Crystal	Case	Theory	Remark	Binding energy to the surface (negative if bound) [eV]
HCl adsorbed on fluorinated rutile TiO2(110), with 5.2 terminal F and 5.2 bridging F per nm²	coverage 0.87 per nm², intact	rev-vdW-DF2//r2SCAN+rVV10	not checked against measurements; depends on the slab's thickness; the surface is metastable, as it has a lower form	-0.17